First-principles data

HSE06 predicts that MgCdZn2Se2S2 (space group Cm, No. 8) (remark: doubtful: it includes the strain energy of another functional's geometry) has a formation energy referenced to the R3m phases of MgCdZn2S4 and MgCdZn2Se4 of 5.798 meV/atom.